Simulation summary

PET-MAD, by classical dynamics run on As1 Ni1 Ti1 (Pnma, No. 62), temperature: 1600 finished: mean linear thermal expansion from 300 K to 1600 K in dynamics under a universal potential = 14.8 10⁻⁶/K